Simulation summary

Calculations on the band of the Zn-C stretch of CH2 bonded to C and Zn (mixed with the bend of OH bonded to Hf and Si; one mode per cell) at the reacting site after the step Hf-O-H* + ZnEt2 → Hf-O-ZnEt* + C2H6 (earlier: HfCl4 binds at O-H and loses Cl as HCl, then H2O replaces the grafted group's Cl with OH, releasing HCl (three times)) on low-cristobalite SiO2(101) (single-silanol coverage: 4.9 nm⁻²) (1.6 nm² surface cell) with r2SCAN+rVV10 (remark: such values missed their lab check in r2SCAN+rVV10; the product may have lower forms; less sure, as it couples to atoms that were held) yield a vibrational frequency in the harmonic approximation of 534 cm⁻¹.
Calculations on the band of the antisymmetric Si-N stretch of N bonded to two C and Si (mixed with the symmetric N-C stretch of CH3 bonded to N; one mode per cell) at the reacting site after the step N-H* + SiMe2(NMe2)2 → N-SiMe(NMe2)2* + CH4 on (0001) face of beta-Si3N4 carrying 6.0 NH2 sites and 6.0 NH sites per nm² (1.5 nm² surface cell) with r2SCAN+rVV10 (remark: such values missed their lab check in r2SCAN+rVV10; the product may have lower forms) yield a vibrational frequency in the harmonic approximation of 672 cm⁻¹ and a harmonic wavenumber ν̃ of the deuterated analogue (D instead of H) of 571 cm⁻¹.
Calculations on the band of the O-H stretch of weakly hydrogen-bonded OH bonded to Ga and W (one mode per cell) at the reacting site after the step O-H* + WF6 → O-WF5* + HF on a-InGaZnO4 terminated by OH at an areal density of 6.9 nm⁻² (1.2 nm² surface cell) with rev-vdW-DF2 (remark: such values missed their lab check in r2SCAN+rVV10; one small patch, and a learned potential made the glass; the product may have lower forms) yield a vibrational frequency in the harmonic approximation of 3522 cm⁻¹.